Relaxed structures from a DFT study of Si on In's site at the In core of the perfect 60° dislocation in InP (F-43m)

They can include metastable forms and reference structures, such as a clean host or a free molecule. Learned potentials proposed many of the starting structures, and made any amorphous part.

The defect in the dipole's cell (In287P288Si, charge +1), relaxed in r2SCAN:
576
Lattice="19.6787 -20.5315 -0.9592 23.5939 20.5315 0.4259 0 0 16.707" pbc="T T T"
P 23.904 -3.907 -0.061
In 19.055 -2.99 -0.072
In 26.323 -3.023 -0.056
P 16.71 -3.879 0.039
P 21.725 -7.508 0.136
P 29.092 -7.19 0.137
In 24.116 -6.469 0.093
P 31.575 -3.567 0.094
P 21.514 -17.534 0.212
In 23.971 -16.667 0.204
P 24.147 -14.092 0.223
In 26.597 -13.267 0.228
P 26.645 -10.678 0.19
P 19.613 -10.599 0.25
Si 21.775 -9.817 0.198
In 29.087 -9.8 0.215
In 16.895 -6.411 0.209
In 31.523 -6.222 0.192
P 11.419 -0.63 0.233
In 16.826 -16.656 0.272
P 16.994 -14.085 0.338
In 19.401 -13.217 0.261
In 14.639 -9.844 0.4
P 14.549 -7.318 0.411
In 34.206 -2.888 0.41
P 12.262 -10.709 0.539
In 12.06 -3.083 0.455
In 9.825 -6.614 0.645
P 42.134 -0.466 0.587
In 37.475 0.446 0.619
P 35.002 -0.409 0.697
P 7.41 -7.329 0.769
P 9.801 -4.126 0.804
P 38.02 2.972 0.772
In 5.354 -2.929 0.934
In 33.452 4.07 0.943
In 35.865 7.306 0.893
P 33.449 6.575 1.006
P 6.032 -0.439 1.142
In 1.313 0.46 1.108
P 31.095 3.184 1.069
In 31.021 10.686 1.11
In 8.566 0.384 1.165
P 9.211 2.898 1.194
In 28.662 7.35 1.179
P 28.624 9.874 1.21
In 11.796 3.603 1.275
P 11.773 6.252 1.253
P 26.313 6.417 1.306
In 14.189 7.205 1.318
P 14.202 9.823 1.256
P 21.485 9.809 1.343
In 16.642 10.669 1.324
In 23.884 10.689 1.309
P 23.95 13.247 1.348
P 16.723 13.254 1.328
In 26.344 14.15 1.3
P 16.858 2.945 1.439
In 26.446 3.872 1.358
P 19.115 6.384 1.381
In 21.519 7.247 1.369
In 19.171 14.09 1.368
P 19.399 16.654 1.437
P 26.542 16.701 1.397
In 21.858 17.543 1.441
P 14.922 -0.559 1.46
P 24.106 2.949 1.468
In 19.263 3.818 1.47
In 17.265 0.393 1.626
P 22.159 -0.481 1.721
P 29.319 -0.421 1.716
In 24.521 0.417 1.711
P 20.3 -3.909 2.016
In 22.664 -3.002 2.002
In 31.422 0.858 2.017
P 22.871 -10.581 2.088
P 27.675 -3.805 2.068
In 15.497 -3.003 2.109
In 30.119 -2.893 2.118
In 25.38 -9.796 2.223
P 25.376 -7.236 2.199
In 20.494 -6.463 2.206
In 27.808 -6.376 2.208
In 20.351 -16.67 2.304
In 22.911 -13.209 2.263
P 30.27 -10.726 2.317
P 18.105 -7.274 2.292
P 32.728 -7.163 2.304
P 17.933 -17.566 2.351
P 20.518 -14.101 2.352
In 15.819 -13.232 2.436
In 18.251 -9.805 2.35
P 15.868 -10.694 2.452
In 13.359 -6.477 2.514
In 35.202 -6.39 2.453
P 13.221 -3.958 2.522
P 35.389 -3.81 2.506
In 11.06 -9.907 2.643
In 37.908 -2.993 2.569
P 11.015 -7.4 2.715
P 38.559 -0.483 2.701
In 41.011 0.432 2.679
In 34.047 0.687 2.825
In 6.284 -6.438 2.877
In 8.773 -3.174 2.922
In 36.957 3.925 2.872
P 6.37 -3.902 3.004
P 34.563 3.168 3.008
P 37.028 6.453 2.962
In 32.264 7.379 3.11
P 2.442 -0.427 3.193
In 4.91 0.467 3.229
In 29.919 4.049 3.17
P 32.228 9.89 3.182
P 9.52 -0.731 3.286
P 5.475 3.002 3.253
In 7.99 3.793 3.278
P 8.105 6.381 3.283
P 29.874 6.557 3.254
In 10.572 7.183 3.329
In 13.002 10.743 3.331
In 27.448 10.725 3.312
In 13.556 0.256 3.422
P 13.137 2.839 3.385
P 15.451 6.364 3.423
In 25.115 7.278 3.398
P 17.859 9.807 3.419
P 25.07 9.828 3.391
In 20.281 10.663 3.432
P 27.481 13.263 3.376
In 22.779 14.11 3.444
P 27.648 3.011 3.452
In 15.555 3.776 3.496
In 22.895 3.835 3.544
P 22.736 6.39 3.46
In 17.874 7.23 3.46
P 20.362 13.229 3.454
P 23.007 16.668 3.521
In 25.428 17.587 3.497
P 20.516 2.958 3.577
P 18.55 -0.484 3.752
P 25.761 -0.471 3.835
In 20.915 0.416 3.774
In 28.078 0.501 3.766
P 23.938 -3.843 4.118
In 19.063 -3.006 4.09
In 26.349 -2.984 4.123
P 16.715 -3.886 4.212
P 26.59 -10.661 4.334
In 21.755 -9.796 4.335
P 21.723 -7.249 4.308
P 29.086 -7.19 4.313
In 24.128 -6.395 4.279
P 31.573 -3.569 4.269
P 21.513 -17.528 4.387
In 23.96 -16.626 4.365
P 24.113 -14.039 4.367
In 26.574 -13.249 4.395
P 19.382 -10.694 4.442
In 29.049 -9.802 4.376
In 16.904 -6.418 4.391
In 31.518 -6.225 4.368
P 11.42 -0.63 4.412
In 16.806 -16.685 4.452
P 16.949 -14.129 4.518
In 19.339 -13.252 4.45
In 14.657 -9.85 4.56
P 14.555 -7.323 4.584
In 12.062 -3.083 4.634
In 34.202 -2.891 4.586
P 12.273 -10.709 4.705
In 9.826 -6.614 4.823
P 42.134 -0.464 4.761
In 37.467 0.436 4.797
P 7.411 -7.327 4.947
P 34.994 -0.412 4.873
P 38.001 2.957 4.949
P 9.803 -4.126 4.982
In 5.354 -2.929 5.113
In 33.454 4.07 5.119
In 35.867 7.306 5.066
P 31.097 3.185 5.245
P 33.451 6.575 5.18
P 6.033 -0.44 5.322
In 8.567 0.385 5.345
In 1.312 0.466 5.283
In 31.022 10.688 5.287
P 9.209 2.9 5.373
P 11.77 6.253 5.431
In 28.664 7.354 5.356
P 14.202 9.822 5.434
P 28.625 9.877 5.388
In 11.794 3.604 5.452
In 26.449 3.88 5.535
P 26.315 6.423 5.483
In 14.188 7.204 5.495
In 21.519 7.247 5.546
P 21.485 9.809 5.52
In 16.641 10.669 5.502
In 23.885 10.69 5.487
P 23.95 13.247 5.525
P 16.723 13.254 5.504
In 19.171 14.09 5.545
In 26.345 14.15 5.478
P 14.923 -0.561 5.636
P 16.859 2.943 5.615
P 24.109 2.959 5.645
In 19.264 3.819 5.647
P 19.115 6.385 5.558
P 19.399 16.655 5.612
P 26.542 16.701 5.574
In 21.857 17.545 5.616
In 17.268 0.39 5.798
P 22.164 -0.463 5.899
P 29.321 -0.418 5.893
In 24.527 0.429 5.888
P 20.288 -3.851 6.215
P 27.682 -3.8 6.246
In 22.667 -2.984 6.18
In 31.423 0.861 6.199
In 15.504 -3.006 6.284
In 30.124 -2.891 6.297
P 22.981 -10.655 6.429
In 25.406 -9.812 6.443
P 25.378 -7.24 6.371
In 20.487 -6.396 6.392
In 27.801 -6.375 6.386
P 17.934 -17.573 6.529
In 20.351 -16.665 6.484
P 20.524 -14.105 6.525
In 22.933 -13.222 6.484
P 30.251 -10.721 6.482
In 18.191 -9.82 6.537
P 18.114 -7.277 6.474
P 32.725 -7.164 6.48
In 15.806 -13.237 6.617
In 35.2 -6.391 6.629
P 15.816 -10.699 6.652
In 13.364 -6.483 6.689
P 13.227 -3.963 6.697
P 35.388 -3.811 6.682
In 37.907 -2.996 6.746
In 11.066 -9.909 6.812
P 11.019 -7.403 6.89
P 38.559 -0.487 6.877
In 41.011 0.427 6.858
In 34.046 0.685 7.004
In 6.286 -6.437 7.055
In 8.774 -3.174 7.101
In 36.951 3.922 7.051
P 37.016 6.448 7.143
P 6.371 -3.9 7.184
P 34.559 3.166 7.187
In 29.92 4.05 7.346
In 32.266 7.378 7.285
P 2.44 -0.424 7.368
In 4.905 0.483 7.397
P 5.462 3.022 7.416
P 29.875 6.558 7.43
P 32.233 9.89 7.356
P 9.521 -0.73 7.467
In 7.98 3.804 7.45
P 8.09 6.392 7.451
In 10.56 7.189 7.502
In 12.989 10.742 7.501
In 27.451 10.727 7.49
In 13.557 0.255 7.599
P 13.135 2.838 7.563
P 27.649 3.012 7.629
P 15.449 6.363 7.601
P 22.738 6.395 7.638
In 17.872 7.23 7.637
In 25.117 7.281 7.576
P 17.856 9.807 7.597
P 25.073 9.831 7.569
In 20.279 10.663 7.609
P 20.361 13.229 7.63
P 27.483 13.265 7.554
In 22.778 14.111 7.621
In 15.555 3.774 7.673
In 22.897 3.842 7.721
P 23.006 16.669 7.697
In 25.427 17.59 7.673
P 20.518 2.966 7.755
P 18.546 -0.46 7.937
In 28.079 0.502 7.943
P 25.761 -0.469 8.011
In 20.917 0.426 7.951
P 23.938 -3.843 8.292
In 19.053 -2.972 8.283
In 26.349 -2.983 8.298
In 24.122 -6.399 8.445
P 16.715 -3.882 8.392
P 31.576 -3.567 8.447
P 26.628 -10.665 8.544
P 21.719 -7.255 8.479
P 29.09 -7.188 8.49
In 31.519 -6.223 8.545
P 21.513 -17.534 8.565
In 16.806 -16.686 8.626
In 23.965 -16.646 8.557
P 24.128 -14.074 8.576
In 26.578 -13.252 8.581
In 19.342 -13.246 8.616
P 19.387 -10.689 8.613
In 21.78 -9.813 8.553
In 29.069 -9.801 8.568
In 16.907 -6.416 8.561
P 11.423 -0.634 8.589
P 16.951 -14.13 8.693
In 14.627 -9.848 8.754
P 14.556 -7.32 8.765
In 12.066 -3.087 8.808
In 34.204 -2.891 8.764
P 12.252 -10.712 8.892
P 42.133 -0.468 8.94
In 9.831 -6.617 8.999
In 37.468 0.435 8.973
P 7.415 -7.329 9.123
P 34.996 -0.413 9.05
P 38.001 2.956 9.126
P 9.807 -4.129 9.158
In 35.861 7.304 9.246
In 5.352 -2.918 9.287
In 33.451 4.068 9.297
P 31.094 3.183 9.422
P 33.445 6.573 9.359
P 6.024 -0.424 9.496
In 8.56 0.391 9.519
In 1.312 0.463 9.461
P 9.201 2.908 9.547
In 28.667 7.353 9.533
In 31.031 10.686 9.465
In 11.789 3.608 9.627
P 11.762 6.257 9.605
P 14.19 9.824 9.608
P 28.631 9.877 9.565
In 26.45 3.88 9.712
P 19.115 6.386 9.735
P 26.317 6.424 9.66
In 14.181 7.206 9.67
In 21.52 7.249 9.724
P 21.486 9.811 9.697
In 16.633 10.668 9.677
In 23.885 10.691 9.663
P 23.95 13.249 9.702
P 16.72 13.253 9.681
In 19.169 14.089 9.722
In 26.345 14.153 9.654
P 14.924 -0.558 9.815
P 16.858 2.949 9.795
P 24.11 2.96 9.822
In 19.263 3.821 9.825
P 19.397 16.653 9.79
P 26.542 16.705 9.75
In 21.856 17.542 9.794
In 17.265 0.397 9.985
P 22.164 -0.462 10.075
P 29.32 -0.42 10.069
In 24.528 0.43 10.064
P 20.288 -3.85 10.394
P 27.682 -3.801 10.422
In 22.667 -2.984 10.352
In 31.422 0.858 10.375
P 25.378 -7.241 10.542
In 15.503 -3.004 10.462
In 30.123 -2.892 10.473
In 25.406 -9.813 10.63
P 18.114 -7.276 10.649
In 20.487 -6.396 10.554
In 27.801 -6.376 10.56
P 17.934 -17.574 10.704
In 20.351 -16.666 10.658
P 20.524 -14.105 10.696
In 22.933 -13.223 10.67
P 22.981 -10.656 10.679
P 30.251 -10.722 10.679
In 18.19 -9.82 10.696
P 32.725 -7.164 10.657
In 15.806 -13.237 10.789
P 15.816 -10.699 10.831
In 35.2 -6.391 10.807
In 13.366 -6.482 10.869
P 13.227 -3.962 10.877
P 35.388 -3.812 10.86
In 37.907 -2.996 10.923
In 11.07 -9.908 11.006
In 41.011 0.427 11.034
P 11.021 -7.402 11.071
P 38.559 -0.487 11.054
In 6.285 -6.436 11.228
In 34.046 0.685 11.18
In 36.951 3.921 11.227
In 8.774 -3.173 11.272
P 37.016 6.448 11.32
P 6.371 -3.899 11.353
P 34.559 3.166 11.364
P 2.44 -0.424 11.547
In 29.919 4.048 11.524
In 32.266 7.378 11.466
P 32.236 9.89 11.54
P 9.519 -0.729 11.636
In 4.904 0.483 11.585
P 5.462 3.022 11.615
In 7.98 3.803 11.633
P 8.09 6.392 11.639
P 29.875 6.556 11.609
P 13.134 2.841 11.736
In 10.56 7.188 11.684
P 25.072 9.829 11.745
In 12.988 10.742 11.686
In 27.451 10.726 11.665
P 27.483 13.264 11.729
In 13.555 0.257 11.774
P 27.648 3.01 11.806
In 15.552 3.778 11.85
P 15.448 6.367 11.774
P 22.737 6.392 11.815
In 17.872 7.231 11.813
In 25.116 7.279 11.752
P 17.856 9.808 11.77
In 20.279 10.663 11.785
P 20.361 13.229 11.807
In 22.778 14.111 11.798
P 20.516 2.961 11.932
In 22.895 3.837 11.898
P 23.006 16.669 11.875
In 25.427 17.59 11.85
P 18.547 -0.476 12.119
In 20.913 0.419 12.128
In 28.078 0.5 12.119
P 25.76 -0.472 12.188
P 23.937 -3.844 12.466
In 19.061 -2.996 12.472
In 26.349 -2.986 12.473
In 24.127 -6.397 12.612
P 16.714 -3.881 12.572
P 31.572 -3.57 12.625
P 21.513 -17.529 12.743
In 23.96 -16.626 12.75
P 21.724 -7.253 12.652
P 29.087 -7.192 12.666
In 16.906 -6.414 12.731
In 31.518 -6.226 12.722
In 16.806 -16.686 12.799
P 24.113 -14.039 12.786
In 19.339 -13.253 12.782
In 26.575 -13.251 12.767
P 19.38 -10.696 12.782
P 26.591 -10.664 12.753
In 21.754 -9.8 12.77
In 29.049 -9.804 12.759
P 11.42 -0.631 12.762
P 16.949 -14.13 12.867
In 14.662 -9.849 12.949
P 14.559 -7.321 12.946
In 34.202 -2.892 12.941
In 12.062 -3.084 12.983
P 12.277 -10.709 13.079
P 42.133 -0.464 13.119
In 37.467 0.435 13.149
In 9.826 -6.614 13.175
P 34.994 -0.413 13.228
P 7.411 -7.328 13.299
P 9.803 -4.126 13.333
P 38.001 2.956 13.302
In 35.868 7.307 13.426
In 5.353 -2.929 13.462
In 33.453 4.069 13.476
P 33.451 6.575 13.538
In 1.312 0.465 13.639
P 31.095 3.181 13.6
In 31.022 10.687 13.641
P 6.031 -0.439 13.67
In 8.563 0.386 13.694
P 9.208 2.901 13.721
In 28.663 7.35 13.71
P 28.625 9.874 13.741
In 11.793 3.605 13.803
P 11.77 6.253 13.781
P 26.314 6.417 13.837
In 14.187 7.206 13.848
P 14.202 9.823 13.784
In 23.884 10.69 13.839
In 26.344 14.15 13.83
In 26.445 3.872 13.89
P 19.114 6.385 13.91
In 21.519 7.247 13.9
P 21.485 9.809 13.872
In 16.641 10.669 13.854
P 23.95 13.247 13.878
P 16.723 13.254 13.858
In 19.171 14.09 13.899
P 26.542 16.701 13.926
P 14.921 -0.558 13.99
P 16.857 2.948 13.97
P 24.105 2.949 13.999
In 19.263 3.82 14.001
P 19.398 16.654 13.968
In 21.857 17.544 13.972
P 29.319 -0.423 14.247
In 17.264 0.397 14.157
In 24.52 0.416 14.241
P 22.157 -0.48 14.253
In 22.661 -3.004 14.53
P 20.297 -3.903 14.59
P 27.676 -3.806 14.599
In 15.497 -3.003 14.638
In 31.421 0.858 14.558
P 25.376 -7.24 14.714
In 20.492 -6.463 14.739
In 27.807 -6.378 14.738
In 30.12 -2.894 14.652
In 20.351 -16.671 14.836
P 30.27 -10.726 14.845
In 25.382 -9.798 14.85
P 18.105 -7.273 14.831
P 32.728 -7.163 14.834
P 17.933 -17.567 14.882
P 20.518 -14.103 14.868
In 22.912 -13.21 14.89
In 18.25 -9.805 14.881
In 15.82 -13.232 14.969
P 15.872 -10.693 15.031
P 22.871 -10.585 15.019
In 13.359 -6.477 15.043
In 35.202 -6.39 14.984
P 35.389 -3.81 15.037
P 13.221 -3.959 15.052
In 37.908 -2.994 15.101
In 11.06 -9.908 15.175
P 11.016 -7.401 15.245
P 38.56 -0.484 15.231
In 41.011 0.431 15.213
In 6.284 -6.438 15.406
In 34.048 0.688 15.359
In 36.957 3.925 15.405
P 6.37 -3.902 15.532
In 8.773 -3.174 15.45
P 34.564 3.169 15.541
P 37.029 6.453 15.499
In 32.261 7.375 15.641
P 2.441 -0.427 15.723
In 29.912 4.039 15.701
P 32.228 9.887 15.713
P 9.52 -0.73 15.814
In 4.909 0.468 15.754
P 5.475 3.002 15.778
In 7.989 3.794 15.807
P 8.104 6.381 15.808
P 29.871 6.549 15.784
In 27.448 10.725 15.842
P 13.136 2.839 15.914
In 10.572 7.183 15.859
In 25.114 7.277 15.928
P 17.858 9.807 15.948
P 25.07 9.827 15.921
In 13.002 10.743 15.858
P 27.481 13.263 15.906
In 13.555 0.256 15.951
P 27.641 2.994 15.983
In 15.554 3.777 16.027
P 15.45 6.365 15.952
P 22.736 6.39 15.991
In 17.874 7.23 15.99
In 20.281 10.663 15.962
P 20.361 13.229 15.984
In 22.779 14.11 15.974
In 25.428 17.587 16.026
P 20.516 2.958 16.108
In 22.894 3.835 16.074
P 23.006 16.668 16.052
P 18.546 -0.474 16.288
In 20.914 0.416 16.304
In 28.063 0.479 16.296
P 25.744 -0.502 16.365
